DFT results

gas-phase reaction WH6 + H2O → WH5(OH) + H2 by transition-state theory on CCSD(T)//PBE0-D3(BJ) (remark: not checked against measurements; the reactants first form a complex; the barrier from the reactants' complex may be much higher) => lg(k′/s⁻¹) at 200 °C and 100 Pa coreactant partial pressure, pseudo-first-order 5.7, lg(k′/s⁻¹) at 300 °C and 100 Pa coreactant partial pressure, pseudo-first-order 5.3, lg(k′/s⁻¹) at 400 °C and 100 Pa coreactant partial pressure, pseudo-first-order 5.1
amorphous InGaZnO4 (a-InGaZnO4), O atom (bonded to 3 In and 1 Zn; to 4 In without the defect; 3.52 Å from the defect) at an O vacancy (charge +2; the missing O was bonded to 2 In and 2 Zn; nearest metals Zn at 2.0 Å, In at 2.2 Å, In at 2.5 Å, Zn at 2.6 Å and Ga at 3.1 Å) by HSE06 on r2SCAN geometries (remark: such values missed their lab check; a learned potential made the glass; includes a lasting rearrangement of the glass; the sign means little, as η is near 1) => electric quadrupole coupling constant C_Q of the O-17 nucleus 2.52 MHz
hydroxylated (-111)-oriented monoclinic ZrO2 surface with 4.5 × 10¹⁴ bridging OH/cm², band of the bend of OH bonded to two Zr (the 2nd highest in wavenumber of 4 such; one mode per cell) at the reacting site after the step O-H* + MoO2Cl2 → O-MoO2Cl* + HCl, supercell cross-section 1.3 nm² by DFT-PBEsol (remark: not checked against measurements; the product may have lower forms) => IR intensity per cell with the field normal to the surface 1.4 km/mol
a-InGaZnO (In:Ga:Zn = 1:4:1), O atom (neighbours Ga at 1.86 Å (which has 4 O), Ga at 1.87 Å (4 O), Zn at 2.32 Å (5 O), In at 2.42 Å (4 O); 3.23 Å from the defect) at an O vacancy (charge 0; the missing O was bonded to 1 In and 1 Ga; nearest metals Ga at 1.6 Å, In at 1.7 Å, Ga at 2.8 Å, Zn at 3.0 Å and Ga at 3.7 Å) by LAK ΔSCF on r2SCAN geometries (remark: not checked against measurements; a learned potential made the glass) => XPS chemical shift ΔEb of the O 1s level relative to its mean in the defect-free film -0.24 eV
rutile TiO2 with 1 Al for Ti and 1 Ta for Ti in 8 formula units, lowest arrangement found, (110) film at +2% biaxial strain, space group P1, the ideal rutile cell's axes a ≤ b by DFT-PBEsol (remark: not checked against measurements; for one orientation of the dopants; the cell is polar, so this may be a frozen ferroelectric's response; undoped rutile TiO2 comes out much too soft; includes local shifts around the defects) => ionic polarisation using formal charges 15.3 μC cm⁻²
intermediate formed when RhCl(PF3)2 undergoes gas-phase ligand exchange with AlH(CH3)2 to yield RhH(PF3)2 and Al(CH3)2Cl, spin multiplicity 1, containing both the breaking and the forming bonds by r2SCAN-D4//ωB97X-D3(BJ) (remark: not checked against measurements) => enthalpy relative to the separated reactants at 298 K -243.4 kJ mol⁻¹
a-InGaZnO (In:Ga:Zn = 2:1:1), O atom (bonded to 1 In and 3 Zn; 3.91 Å from the defect) at interstitial H (charge +1; as a hydroxyl; nearest metals Zn at 2.5 Å, Ga at 2.5 Å, In at 2.6 Å, Ga at 2.7 Å and In at 2.8 Å) by DFT-r2SCAN (remark: such values missed their lab check; a learned potential made the glass; the sign means little, as η is near 1) => electric quadrupole coupling constant C_Q of the O-17 nucleus 2.64 MHz, quadrupolar asymmetry parameter ηQ 0.94
polar dissociation of an isolated CH2(SiCl3)2 molecule by electron impact to isomerized SiCl3CH2SiCl2⁺ and Cl⁻, parent molecule: bis(trichlorosilyl)methane by B2GP-PLYP-D3(BJ)//ωB97X-D3(BJ) (remark: not checked against measurements) => thermochemical threshold Eth(0 K) 7.88 eV
non-crystalline In-Ga oxide of metal composition In:Ga = 3:1, O atom (bonded to 3 In and 1 Ga at 1.82 to 2.34 Å), quenched, defect-free, sample ID 3 by DFT-r2SCAN (remark: such values missed their lab check; a learned potential made the glass) => electric quadrupole coupling constant C_Q of the O-17 nucleus -1.82 MHz, quadrupolar asymmetry parameter ηQ 0.89
amorphous In-Ga-Zn oxide (In:Ga:Zn = 2:1:3), In atom (bonded to 5 O; 3.05 Å from the defect) at an O vacancy (charge +2; the missing O was bonded to 1 In, 1 Ga and 2 Zn; nearest metals Zn at 2.1 Å, Zn at 2.2 Å, In at 2.4 Å, Ga at 2.5 Å and In at 3.0 Å) by DFT-r2SCAN (remark: such values missed their lab check, which had only other elements; a learned potential made the glass) => ¹¹⁵In C_Q 167 MHz, quadrupolar asymmetry parameter ηQ 0.82
added oxygen atom in amorphous Ta50C25N25, strongest binding site in one cell, Ta neighbor distances 1.98/1.99/2.17 Å by DFT-r2SCAN (remark: a learned potential made the glass) => lowest of the three normal-mode frequencies of oxygen in a rigid host 310 cm^-1, partial-Hessian vibrational frequency (only the O atom displaced, middle of three modes) 419 cm^-1, highest of the three normal-mode frequencies of oxygen in a rigid host 659 cm^-1
Ta(N(CH3)2)3N adsorbed on N-terminated ε-TaN(10-11) by optB88-vdW//rev-vdW-DF2 (remark: the same calculation in rev-vdW-DF2 missed its lab check) => E_f (vs. Ta(s), CH4(g), NH3(g), H2(g)) -0.29 eV
adsorbed acetylacetonate decomposing to CH3C(O)CHC(CH2)O* + H* on an Co/Si-terminated CoSi(100) slab, acac: acetylacetonate by r2SCAN+rVV10//rev-vdW-DF2 (remark: the same calculation in rev-vdW-DF2 missed its lab check; the slab's lower magnetic state isn't used) => activation energy from the adsorbed reactant 0.69 eV
S at the asymmetric 31° grain boundary (-5 -3 4)/(-3 2 1) in θ-CuAl2, lowest configuration found in the search, areal density 3.63 solute atoms/nm² by DFT-r2SCAN (remark: not checked against measurements; the solute changed the boundary's structure; a lower structure may exist) => average segregation energy per solute atom relative to the most stable site in bulk CuAl2 (negative if bound) -1.27 eV
diamond cubic Si in Fd-3m, #227, substitutional C adjacent to an interstitial H atom, N↑ − N↓ equivalent to 1 μB at q = 0 and 0 μB at q = -1 by DFT-HSE06 => mass-weighted structural difference ΔQ = (Σ mi ΔR_i²)^½ between charge states 0 and -1 1.35 amu^½ Å, maximum ionic displacement between the 0 and -1 charge states 0.18 Å
P21/c ZrO2 with 6.25% of the cations replaced by Ga and 6.25% by Nb, fully relaxed, single Zr28Ga2Nb2O64 SQS by r2SCAN+rVV10 (remark: not checked against measurements) => VRH bulk modulus 177 GPa, VRH shear modulus 83 GPa
gas-phase reaction AlEt3 + NH3 → AlEt2(NH2) + C2H6 by transition-state theory on ωB97M-V//PBE0-D3(BJ) (remark: not checked against measurements; the barrier from the reactants' complex may be much higher) => lg(k′/s⁻¹) at 200 °C and 100 Pa coreactant partial pressure, pseudo-first-order 0.6, lg(k′/s⁻¹) at 300 °C and 100 Pa coreactant partial pressure, pseudo-first-order 1.0, lg(k′/s⁻¹) at 400 °C and 100 Pa coreactant partial pressure, pseudo-first-order 1.3
decomposition of surface-bound RuO3 to surface-bound RuO2 and O on Ru(0001) with 5.9 coadsorbed I atoms per nm², cell cross-section 1.02 nm^2 by optB88-vdW//rev-vdW-DF2 (remark: the same calculation in rev-vdW-DF2 missed its lab check on clean surfaces' barriers; the saddle has no imaginary mode on a rigid slab) => activation energy from the adsorbed reactant 0.09 eV, activation energy of the reverse reaction from the separately adsorbed products 1.21 eV, ETS(covered) − ETS(clean), both relative to the gas phase 1.70 eV
an isolated pair of neutral He and W atoms, lowest electronic state found by scalar-relativistic r2SCAN => highest occupied orbital eigenvalue εH at 1.4 Å -4.13 eV, highest occupied orbital eigenvalue εH at 1.5 Å -4.12 eV, highest occupied orbital eigenvalue εH at 1.6 Å -3.32 eV, highest occupied orbital eigenvalue εH at 1.8 Å -3.56 eV, highest occupied orbital eigenvalue εH at 2 Å -3.78 eV, highest occupied orbital eigenvalue εH at 2.2 Å -3.94 eV
W(NtBu)2(NMe2)2 adsorbed on hydroxylated bixbyite Y2O3(111), with 3.1 bridging OH per nm², molecular adsorbate, areal density 0.52 nm⁻² by rev-vdW-DF2//r2SCAN+rVV10 (remark: not checked against measurements; a bond of the surface opens) => adsorption energy (negative if bound) -1.62 eV
aqueous conversion of [Pb(OH)(H2O)4]⁺ (roughly square pyramidal, singlet) to [Pb(OH)(H2O)3]⁺ (seesaw, singlet), water in the balanced reaction taken as liquid by ωB97M-V/SMD//B3LYP-D4 with no outer waters (remark: not checked against measurements) => standard free energy change ΔG° at 25 °C -10.1 kJ mol⁻¹
V_Ge near the interface of a pseudomorphic Si0.75Ge0.25 epilayer on Si(001), 2.1-Å depth into Si0.75Ge0.25 relative to interface 1, bonded to 4 Si atoms by DFT-HSE06 (remark: one site in one model; one charge is only metastable; a nearby site is lower; a lower state of another sort isn't counted; this method missed its lab check) => vertical trap level above EV of Si0.75Ge0.25, charge state +1 → 0 0.04 eV, ionic relaxation energy in charge state 0 after a vertical transition from charge state +1 0.20 eV, mass-weighted atomic displacement on charge capture or emission, ΔQ (+1/0) 5.0 amu^½ Å
amorphous Al2O3 between W(110) electrodes with 6.2 more O per nm², model's only W atom bonded to eight W, one Al and one O in the electrode in a stack by PBEsol on r2SCAN geometries (remark: atoms' shifts narrowly missed their lab check; one small model of the interface; the stack has a lower, rebuilt form) => initial-state ΔEB(W 4f) relative to the mean EB inside the electrode -0.09 eV
gaseous S2F2, name: disulfur difluoride by PBE0-D3(BJ)//ωB97X-D3(BJ) (remark: not checked against measurements) => negative-ion vertical detachment energy 3.24 eV